When hexagonal close-packed Ni (+1.6% uniaxial strain along [1-100]) is calculated with MEAM (force field), the lowest optical phonon frequency at Γ (imaginary shown as negative) is 157.3 cm^-1.
We ran PBE on Ga₆AlInP₈ in #6 (+1.6% uniaxial strain along [010], other dimensions held) and found that its harmonic mean of the directional hole effective masses is 0.249 m0, its strain energy per atom is 2.355 meV per atom and its axial stress under uniaxial loading (tensile positive) is 2.234 GPa.
When Zn₂AsI in #160 is calculated with PBEsol, the K0 is 30 GPa.
When InAlPSb in Pmm2 (-1% uniaxial strain along [001]) is calculated with GW (G₀W₀@LDA), the computed Eg is 0.55 eV.
When Fe2PtPd in Pmm2 is calculated with PET-OMat-S (machine-learned potential), the cell volume per atom is 13.9 Å³/atom.
When Nb₂Mo₂CN₃ in #10 (+2% uniaxial strain along [010]) is calculated with SevenNet-0 (machine-learned potential), the strain energy per atom is 2.302 meV per atom and the axial stress under uniaxial loading (tensile positive) is 3.390 GPa.
We ran HSE06@PBE on LiAsF₆ in #148 and found that its computed Eg is 7.81 eV.
We ran PBE+D3(BJ) on BiSbSeTe2 in R3m (+0.75% biaxial strain in the (0001) plane) (remark: doubtful: the gap is so narrow that the bands may be crossed or inverted) and found that its computed min. direct gap is 0.123 eV.